r2SCAN on HSE06 geometries predicts that a Si–Ti defect pair (Si_Al–Ti_Al) in w-AlN (charge 0, spin 1, about C1 symmetry, nucleus: Al with 4 N at 1.84 to 1.90 Å, 3.16 Å from the atom with the most spin) (remark: the isotropic part lacks core polarization) has an isotropic ²⁷Al hyperfine coupling a of 12.0 MHz and an axial ²⁷Al hyperfine coupling b (A∥ = a + 2b) of 0.78 MHz. r2SCAN on HSE06 geometries predicts that a F–Hf defect pair (F_O–Hf_Al) in α-Al2O3 (space group R-3c) (charge +1, spin 1/2, about C1 symmetry, nucleus: Al with 6 O at 1.84 to 2.00 Å, 3.61 Å from the atom with the most spin) (remark: the isotropic part lacks core polarization) has an isotropic ²⁷Al hyperfine coupling a of 18.3 MHz and an axial ²⁷Al hyperfine coupling b (A∥ = a + 2b) of 0.96 MHz.